First-principles data

With r2SCAN, we obtain for tetragonal perovskite CsSrCl3 a formation energy of -2.64 eV per atom. Calculations on La4S2TeSeH4 (C2/m) with r2SCAN+D3(BJ) (remark: doubtful: it includes the strain energy of another functional's geometry) yield a formation energy of -1.77 eV per atom. When Ag2CdSnSe4 (orthorhombic, Cmc21) is measured, the formation enthalpy is -300.8 kJ/mol (298 K, EMF). With r2SCAN, we obtain for Ag2CdSnSe4 (Pm) a formation energy of -0.37 eV per atom. Calculations on MoTaNbAl9 (Fmm2) with HSE06 yield a formation energy of -0.41 eV per atom.